{"formula": "the reaction AlCl3I* → AlCl3* + I* on Al/Cu-terminated θ-CuAl2(101)", "xc": "rev-vdW-DF2", "remark": "this method puts whole depositions too far uphill", "reaction energy (each species adsorbed separately) [eV]": -0.67}
{"formula": "(101) surface of α-cristobalite SiO2 with 4.9 Q³ silanols/nm²", "case": "band of the torsion of OH bonded to Si (one mode per cell) at the reacting site before the step O-HfI3* + H2S → O-HfI2(SH)* + HI (earlier: HfI4 binds at O-H and loses I as HI), computational cell 1.6 nm² in area", "xc": "rev-vdW-DF2", "remark": "not checked against measurements", "infrared intensity (per cell, field normal to the surface) [km/mol]": 0.0}
{"formula": "4H-CSi", "case": "nearest-neighbor V_C–Al_Si pair, C at the h site, Si at the k site, total moment 0 μB for q = +1 and 1 μB for q = 0, metastable geometry for q = +1", "xc": "DFT-HSE06", "remark": "such values missed their lab check", "emission width at 0 K (electron capture at charge +1) [eV]": 0.35, "emission width at 0 K (hole capture at charge 0) [eV]": 0.39}
{"formula": "clean m-HfO2(001)", "case": "surface Hf atom (bonded to 6 O; 0.8 Å below the adsorbate-free surface's top heavy atom) beside intact adsorbed SiH4, surface coverage 0.95 nm⁻²", "xc": "PBEsol ΔSCF on r2SCAN+rVV10 geometries", "remark": "its lab check passed, but had no case like this; the surface is metastable, as it has a lower form; at best metastable, as a reacted form is lower; a bond of the surface opens; less sure for a transition metal in a compound", "core-level Hf 4f7/2 binding-energy shift (relative to the substrate's own line) [eV]": 0.13}